DFT results

PBEsol gives Ta2CuGa3 (P63/mmc) a G-modulus of 106 GPa and an E-modulus of 267 GPa.
r2SCAN predicts that a (1 0 1)-oriented surface of tetragonal HoNi4Zn8 (I4/mmm, No. 139) (non-spin-polarized) has a surface energy γ of 1.58 J/m².
rev-vdW-DF2 gives 1T-TiS2 a theoretical density of 3.30 g/cm³, a formation energy ΔEcp relative to the most competing phases of -18 meV atom⁻¹ and a density of states at the Fermi level of 0.14 per eV per atom. In the lab, it shows a density of 3.22 g/cm³ (hexagonal).
HSE06 gives monoclinic Zn8PdSc15O32 (C2/m, No. 12) a heat of formation of -2.92 eV/atom.
r²SCAN+D4 gives monoclinic Ge2SeS (P2_1/m, No. 11) a B0 of 27 GPa.
r2SCAN predicts that a (1 0 3)-oriented surface of orthorhombic YPd2Cu2Ag (Imm2, No. 44) has a surface energy γ of 1.58 J/m².
r²SCAN+D4 gives hexagonal Ge2Sb2Te5 an energy of exfoliation of 15.2 meV/Å² and an E_exf (no vdW term) of 4.33 meV/Å².
RPBE predicts that the (011) surface of In3AsS2 (Immm) has a ΔE_OH* (RPBE) of 0.08 eV.
r2SCAN gives a (11-24)-oriented surface of Ni2In-type MnPtGa a workfunction of 4.39 eV.
r2SCAN predicts that a (1 1 -1)-oriented surface of monoclinic Ag2HgGeTeSe3 (Cm, No. 8) (remark: perhaps lowered by a distortion) has a surface energy γ of 0.25 J/m².
r2SCAN predicts that RhPS (P213) has a V/N of 15.1 A^3/atom.
r2SCAN predicts that orthorhombic Cs3PO4 (Pnma, No. 62) has a B0 of 31 GPa.
r²SCAN+rVV10 predicts that trigonal Gd3AsS2 (P-3m1, No. 164) has a theoretical density of 7.42 g/cm³, a formation energy ΔEcp relative to the most competing phases of 7 meV atom⁻¹, an E_coh per atom of 5.82 eV/atom and a density of states at the Fermi level of 0.37 per eV per atom.
r2SCAN gives CdAs2 (P43212) a B0 of 50 GPa.
r2SCAN predicts that monoclinic Sr2GdMoO6 (P2_1/c, No. 14) (remark: the magnetic order is undecided) has a magnetization M of 0.80 μB per atom.
r2SCAN predicts that the (102) surface of Cu2HgSnTe4 (I-42m) has a workfunction of 5.11 eV.